First-principles data

Task: estimate the PBE0@PBE result for a β-gallium oxide(100) slab (space group C2/m) (12.1-Å-thick slab).
Answer: computed lowest direct bandgap 4.416 eV
Experiment gives bulk Ga2O3 (β, C2/m) a smallest direct gap of 4.9 eV (ARPES).